Calculated properties

Crystal	Case	Theory	Remark	ΔΔE_ads vs. clean surface (positive = weaker binding) [eV]
Rh(acac)(CO)2 adsorbed on Rh(211) precovered with 5.6 CH3 per nm²	1.78 nm² cell, acac: acetylacetonate	optB88-vdW//rev-vdW-DF2	the same calculation in rev-vdW-DF2 missed its lab check on clean surfaces; an adsorbed state may be short-lived	1.75
SiH3CH3 adsorbed on the Br-precovered Si-terminated C54-TiSi2(111) surface (8.8 Br/nm²)	1.36 nm² cell	rev-vdW-DF2	this method missed its lab check on clean surfaces; the surface itself rearranges; an adsorbed state may be short-lived; the layer has a lower arrangement that the search missed; the search may have missed a lower arrangement of the layer; may include a further rebuilding of the surface; the layer is metastable; it binds differently on the clean surface	0.16
CH3CHOH/Mo(110) with 1.7 preadsorbed C6H5C2H5 per nm²	1.75 nm² cell, PhEt: ethylbenzene	RPBE//rev-vdW-DF2	the same calculation in rev-vdW-DF2 missed its lab check on clean surfaces; the search may have missed a lower arrangement of the layer; the clean surface's cell may differ in width	0.58
Al(CH3)2Cl adsorbed on Al/Co-terminated CoAl(110) precovered with 6.6 CH3 per nm²	0.91 nm² cell	optB88-vdW//rev-vdW-DF2	the same calculation in rev-vdW-DF2 missed its lab check on clean surfaces; the layer rearranges into a higher form than its reference, and a lower one may exist; an adsorbed state may be short-lived; it may split as it lands	1.02
CH2CH2I adsorbed on Ir(111) precovered with 1.9 (MeCp) per nm²	1.61 nm² cell	RPBE//rev-vdW-DF2	the same calculation in rev-vdW-DF2 missed its lab check on clean surfaces; the clean surface's cell may differ in width	0.60
Ni(CH2CHCH2)Cp adsorbed on Al/Ni-terminated NiAl(110) precovered with 3.0 (Cp) per nm²	1.64 nm² cell	RPBE//rev-vdW-DF2	the same calculation in rev-vdW-DF2 missed its lab check on clean surfaces; the clean surface's cell may differ in width	0.20
O adsorbed as a single atom on Ru(0001) carrying 3.1 CH3C(NCH3)2 fragments/nm²	1.59 nm² cell, Me-amd: N,N'-dimethylacetamidinate	optB88-vdW//rev-vdW-DF2	the same calculation in rev-vdW-DF2 missed its lab check on clean surfaces; the clean surface's cell may differ in width	0.02
TaI5 adsorbed on Si-terminated TaSi2(10-12) precovered with 13.8 H per nm²	1.53 nm² cell	optB88-vdW//rev-vdW-DF2	the same calculation in rev-vdW-DF2 missed its lab check on clean surfaces; an adsorbed state may be short-lived; the clean surface was searched harder than the layer; it binds differently on the clean surface	1.15
Si2Cl6 on Co/Si-terminated CoSi(100) with 2.6 Me-amd nm⁻² preadsorbed	1.56 nm² cell, Me-amd: N,N'-dimethylacetamidinate	r2SCAN+rVV10//rev-vdW-DF2	the same calculation in rev-vdW-DF2 missed its lab check on clean surfaces; an adsorbed state may be short-lived; the slab's lower magnetic state isn't used; the clean surface's cell may differ in width	0.38
AlH(CH3)2 on the Al-terminated (110) surface of γ-TiAl bearing 7.3 I atoms per nm²	1.37 nm² cell	optB88-vdW//rev-vdW-DF2	the same calculation in rev-vdW-DF2 missed its lab check on clean surfaces; the surface itself rearranges; the layer rearranges into a lower form than its reference; an adsorbed state may be short-lived; the layer has a lower arrangement that the search missed; the search may have missed a lower arrangement of the layer; may include a further rebuilding of the surface; it binds differently on the clean surface	0.36
SiH3SiH2 adsorbed on Ru/Si-terminated CsCl-type RuSi(110) precovered with 14.4 Si per nm²	0.97 nm² cell	rev-vdW-DF2	this method missed its lab check on clean surfaces; the surface itself rearranges; a bond is so stretched that an adsorbate may be little more than its pieces; an adsorbed state may be short-lived; the clean surface was searched harder than the layer	1.90
Cu(acac)2 adsorbed on Al-terminated θ-CuAl2(001) precovered with 15.9 Al per nm²	1.83 nm² cell, acac: acetylacetonate	RPBE//rev-vdW-DF2	the same calculation in rev-vdW-DF2 missed its lab check on clean surfaces; a bond is so stretched that an adsorbate may be little more than its pieces; an adsorbed state may be short-lived; it may split as it lands; the surface itself rearranges; the clean surface was searched harder than the layer	-0.36